Computed values

formula, symmetry, system, functional, remark, result
monoclinic HfO2, P21/c, "Se(O), 4-fold Hf-coordinated O site, mean distance 2.20 Å, total magnetic moment 0 μB for q = +4 and 1 μB for q = +3, metastable configuration for q = +3", DD-r²SCAN, "it has rearranged away from the named sites; one charge is never the lowest (negative U); an unsure charge correction; such barriers missed their lab check, and real ones can be far lower", "non-radiative electron-capture barrier by Marcus theory, starting from charge state +4 0.24 eV"
"bare, unpassivated (110) RuAl", -, "P atom (bonded to 3 H, and to Ru of the surface) of intact adsorbed PH3, 1.00 nm⁻² coverage", r²SCAN ΔSCF on r²SCAN+rVV10 geometries, "its lab check passed, but had no case like this; at best metastable, as a reacted form is lower", "P 2p3/2 binding energy (referenced to the Fermi level, calibrated to one measured line) 130.59 eV"
single-atom Al adsorbate on the Ru(10-15) facet, -, -, RPBE//rev-vdW-DF2, the same calculation in rev-vdW-DF2 missed its lab check, formation energy against Al(s) -1.61 eV
alpha-quartz SiO2, P3221, "C(Si)-v(O) associate, charge -1, spin 1/2, about C1 symmetry, nucleus: C with 2 O at 1.35 to 1.38 Å and 1 Si at 1.87 Å, part of the defect and with the most spin", DD-PBE0 on HSE06 geometries, -, carbon-13 contact hyperfine coupling 116 MHz; ¹³C anisotropic hyperfine parameter b (A∥ = a + 2b) 76.4 MHz; atomic spin population (Voronoi partitioning) 0.716 electrons
"gallium-doped Hf0.5Zr0.5O2 in the polar Pca2_1 phase, Ga on 6.25% of cation sites with compensating V_O on 1.56% of O sites", -, "stress-free, Hf15Zr15Ga2O63 SQS supercell, one configuration", GGA-PBEsol, not checked against measurements, VRH bulk modulus 200 GPa; arithmetic mean of the Voigt and Reuss shear moduli 91 GPa
uncovered TiN(100) substrate, -, "recoil ejection of N from the surface, kick 50° from the outward normal at a random open azimuth to the N atom, which has 5 N-Ti bonds to the surface and is outermost, 0.71 nm² cell at 0 K, one trajectory after a recoil of 12.61 eV", r²SCAN molecular dynamics, -, peak pull-back force F_max(N) 3.32 eV/Å; upward displacement of the N atom at maximum force 1.77 Å; ejection angle from the surface normal as the N clears the surface 61 °; in-plane kinetic energy of N on leaving the surface 1.90 eV; slab kinetic energy at the moment of N escape 0.80 eV; displacement of the most displaced slab atom as the nitrogen atom clears the surface 0.43 Å
TeCl3 + Cl channel of gas-phase TeCl4 dissociation, -, -, r²SCAN-D4//ωB97X-D3(BJ), not checked against measurements, dissociation energy at 0 K 2.48 eV
chlorinated (110) face of rutile-phase TiO2 carrying 2.6 terminally bound and 2.6 bridge-bonded chlorine atoms per nm², -, "etch step *TiCl2 + *O + HF(g) + HF(g) → *TiCl2-F + *O-H + HF(g) (HF splitting its H-F bond over TiCl2 and O, with a second HF as the proton's relay), initial bond lengths of one Ti at the site: Ti–O 1.83, 1.84, 1.96, 2.01 Å and Ti–Cl 2.47, 2.50 Å, 1.15 nm² cell", rev-vdW-DF2//r²SCAN+rVV10, not checked against measurements; includes the strain of a crowded layer; other bonds change too; sensitive to the slab's thickness; the product isn't quite the equation's, "energy of the separated products relative to the separated reactants -0.45 eV; final-state energy before desorption, relative to the separated reactants -1.34 eV; desorption energy of the volatile product 0.89 eV"
an isolated pair of neutral Ta atoms, -, "lowest electronic state found, head-on collision, by centre-of-mass energy", scalar-relativistic r²SCAN, not checked against measurements, r_min at 300 eV 0.969 Å; r_min at 1000 eV 0.750 Å; r_min at 3000 eV 0.573 Å
reaction W(N(CH3)2)2* → W(N(CH3)2)* + N(CH3)2* on Si-terminated tetragonal WSi2(112), -, -, RPBE//rev-vdW-DF2, -, barrier height from the adsorbed reactant to the transition state 0.15 eV
pristine Co(0001), -, "reaction aniline → C6H6N* + H* (by C-H scission), A = 0.84 nm² per cell", r²SCAN+rVV10, -, QTAIM charge of the reacting Co atom at the transition state 0.06 e; QTAIM charge of the reacting C atom at the transition state -0.27 e; QTAIM charge of the reacting H atom at the transition state -0.10 e
gaseous TiCl3(OH), -, name: trichloro(hydroxo)titanium, ωB97M-V//ωB97X-D3(BJ), -, change in cation energy upon geometry optimization from the neutral structure -0.61 eV; ΔE for anion relaxation from the neutral equilibrium structure -0.66 eV
B4 ZnO, -, "F(O)-Mg(Zn) associate, charge +1, atom: F with 1 Mg at 1.97 Å and 3 Zn at 2.21 to 2.27 Å, part of the defect", r²SCAN, -, ground-state q_Bader(F) -0.84 e
polar orthorhombic (Pca21) ZrO2 with Ba on 3.12% of the cation sites and compensating vacancies on 1.56% of the O sites, -, "(001) film at +3% biaxial strain, one quasi-random Zr31BaO63 cell", r²SCAN+rVV10, -, average Z*_Born(Ba) 2.83 e; average Z*_Born(Zr) 5.35 e; average Z*_Born(O) -2.68 e
gas-phase dissociation MoOCl(OMe)⁺ → MoCl(OMe)⁺ + O, -, -, ωB97M-V//ωB97X-D3(BJ), not checked against measurements, D(0 K) 5.76 eV
gaseous Fe(chd)(CO)2, -, "name: dicarbonyl(1,3-cyclohexadiene)iron", binary-encounter-Bethe (BEB) theory on Hartree-Fock orbitals with an ωB97M-V threshold, not checked against measurements; its ionization threshold is unsure; Hartree-Fock's electronic state may differ from DFT's; a ground state's spin is unsure, total electron ionization cross section at 8 eV 0.148 Å²; total electron ionization cross section at 10 eV 0.712 Å²; total electron ionization cross section at 12 eV 1.41 Å²; total electron ionization cross section at 15 eV 2.99 Å²; total electron ionization cross section at 20 eV 6.54 Å²; total electron ionization cross section at 30 eV 13.0 Å²
diamond cubic Si, -, "Nb(Si), N↑ − N↓ equivalent to 0 μB at q = +1 and 1 μB at q = 0", HSE, "one vibration describes it poorly; such barriers missed their lab check, and real ones can be far lower", "Eb,p (classical, CC diagram, q = 0 before capture) 1.95 eV; Marcus activation energy for hole capture by the defect in charge state 0 0.00 eV"
substitutional N at a site 2.5 Å below the Cu(110) surface, -, off-site relaxation of N, BEEF-vdW on rescaled rev-vdW-DF2 geometries, "the same calculation in rev-vdW-DF2 missed its lab check on pure metals; metastable, as a structure with a displaced host atom lies lower", "ΔE_sub (N from NH3(g) − 3/2 H2(g), Cu to Cu(s)) 3.53 eV; impurity segregation energy, E(this site) − E(same site type 3.7 Å deep) -0.07 eV"
amorphous phase of In-Ga-Zn-O with 5:1:3 cation stoichiometry, -, "O atom (bonded to 3 In and 1 Ga; 2.50 Å from the defect) at interstitial H (charge -1; as H on metal; nearest metals In at 1.9 Å, In at 2.1 Å, Ga at 2.2 Å, Zn at 3.0 Å and Zn at 3.1 Å)", r²SCAN, such values missed their lab check; a learned potential made the glass; usually not the lowest form at this charge, C_Q(¹⁷O) 2.33 MHz; EFG asymmetry parameter η 0.46
gaseous H2, -, name: hydrogen, binary-encounter-Bethe (BEB) theory on Hartree-Fock orbitals with an ωB97M-V threshold, not checked against measurements, total electron ionization cross section at 500 eV 0.380 Å²; total electron ionization cross section at 1000 eV 0.227 Å²
a-InGaZnO4 (cooling rate 3 K/ps), -, "Ga atom (neighbours O at 1.81, 1.82, 1.83 and 1.87 Å; nearest metal In at 2.97 Å; 3.51 Å from the defect) at interstitial H (charge 0; as H on metal; nearest metals Zn at 1.7 Å, Ga at 2.1 Å, Zn at 2.8 Å, Ga at 3.2 Å and In at 3.4 Å)", LAK on r²SCAN geometries, a learned potential made the glass; the isotropic part lacks core polarization; this form is never the stable one in HSE06, Fermi contact term of the ⁶⁹Ga nucleus -20.3 MHz; smallest-magnitude principal value of the ⁶⁹Ga hyperfine tensor -15.7 MHz; ⁶⁹Ga HFC tensor principal value of intermediate magnitude -22.5 MHz; ⁶⁹Ga hyperfine coupling Azz (largest-magnitude principal value) -22.8 MHz
GeS2 (amorphous), -, "reaction Ge-S + HF → Ge-F + H-S of one molecule with one Ge-S bond, scission of a representative 2.23 Å bond, with 4 S around the attacked germanium and 2 Ge subtending 109° at the leaving sulfur", transition-state theory on r²SCAN+rVV10, not checked against measurements; a learned potential made the glass; may be several orders of magnitude too high; no tunnelling or back reaction, "log10 of the reaction rate constant k in s⁻¹ at 25 °C, starting from the molecular precursor state beside the bond -1.5; log10 per-bond rate (s⁻¹, equilibrated with 1 bar of gas, 25 °C) -8.5"
a shorted capacitor of wurtzite Al0.67Sc0.33N (0001) between Rh(110) electrodes, -, "8 cation planes thick, ordered alloy with zigzag chains of the rarer cation, fcc Rh strained to fit the film, abrupt single-domain model, at the interface that the polarization points toward", r²SCAN+rVV10, not checked against measurements; the electrode is strained by up to 5.0%, interface distance d from the film's terminal cations to the electrode's first atomic layer 1.90 Å; buckling of the first electrode layer 0.16 Å; Bader charge per unit area of the electrode half nearer the interface -4.55 e/nm²; average Bader charge of the film's outermost N atoms -2.14 e; Δz_max of the film's N beyond its outermost cations -0.39 Å
gaseous ZrCp2Cl2, -, name: dichlorobis(cyclopentadienyl)zirconium, binary-encounter-Bethe (BEB) theory on Hartree-Fock orbitals with an ωB97M-V threshold, not checked against measurements; Hartree-Fock's electronic state may differ from DFT's, total electron ionization cross section at 10 eV 0.358 Å²; total electron ionization cross section at 12 eV 1.62 Å²; total electron ionization cross section at 15 eV 4.97 Å²; total electron ionization cross section at 20 eV 11.6 Å²; total electron ionization cross section at 30 eV 21.1 Å²; total electron ionization cross section at 50 eV 29.0 Å²
tetragonal Hf0.5Zr0.5O2 in P42/nmc with Ga at 3.12% and Sc at 3.12% of the cation sites and O vacancies at 1.56% of the O sites for charge neutrality, -, "stress-free, Hf15Zr15GaScO63 SQS supercell, one configuration", r²SCAN+rVV10, -, effective coordination number of Sc 6.6; average bond length of Sc 2.161 Å; effective coordination number of O 3.3; average bond length of O 2.131 Å
2H-WSe2, -, "Ag(i), dopant-favourable growth limit, μ_Ag − μ_Ag(elemental) = 0 eV", r²SCAN+rVV10 with HSE06 band edges, a lower state may be missing; not checked against measurements, formation energy in the +1 charge state with the Fermi level at the valence band maximum 1.37 eV; formation energy in the 0 charge state with the Fermi level at the valence band maximum 2.80 eV; defect formation energy at mid-gap 2.12 eV
a-Al2O3 (7.2 OH/nm²), -, "reaction O-H* + RuCp2 → O-Ru(C5H5)* + CpH (RuCp2 = bis(cyclopentadienyl)ruthenium), A = 1.11 nm² per cell", r²SCAN+rVV10, not checked against measurements; one patch of a glass that a learned potential made; the slab has a lower form, "ΔE, separated reactants → adsorbed products 0.58 eV; reaction energy to the fully separated products, referenced to the separated reactants 1.57 eV; E_des of the gaseous product 0.99 eV"
pristine W(100), -, "one impact of a neutral 15 eV He atom, incident along the normal, on a line that passes 1.08 Å from W at the top and 1.44 Å from W 1.5 Å below the top, slab at 0 K, at the moment of the greatest force on the projectile", PBEsol on r²SCAN geometries, "not checked against measurements; one trajectory, not a mean", potential energy V (zero for the slab at rest with the projectile far away) 11.28 eV
"Br–Tl pair (neutral atoms, isolated)", -, "energy: CM frame, scattering: classical, potential: repulsive part, state: lowest found", scalar-relativistic ωB97M-V, not checked against measurements, transport cross-section σtr at E = 100 eV 5.22 Å²; transport cross-section σtr at E = 300 eV 3.37 Å²; transport cross-section σtr at E = 1000 eV 1.93 Å²; transport cross-section σtr at E = 3000 eV 1.05 Å²
[Pd(C3H2O4)(H2O)2] in water, -, "square planar, singlet, ligand bound by 2 carboxyl O; ligand, in any protonation state: malonate", B3LYP-D4/C-PCM with no outer waters, -, largest harmonic wavenumber 3783 cm-1
"C-doped puckered GeSe monolayer, C on the Se sublattice, free-standing", -, -, r²SCAN+rVV10, the carrier is lower when delocalised; an unsure charge correction; such values missed their lab check, charge-state transition level (2+/+) referenced to the VBM -0.48 eV; charge-state transition level (2+/+) under the CBM 2.09 eV; defect level ε(+2/+1) with respect to the vacuum level -5.47 eV
fourth transition state in the aqueous cleavage of the Ge-O bond of GeF3-OGe(OH)3 (a cluster model of GeO2) by HF with H3O⁺, -, "3 further explicit waters, etchant at 1 mol/L, its parts already together, associative path; at this point: Ge-O breaks and H transfer", B3LYP-D4/C-PCM, -, Ge-O bond distance (bond to the leaving group) 2.498 Å; magnitude of the imaginary wavenumber 58 cm-1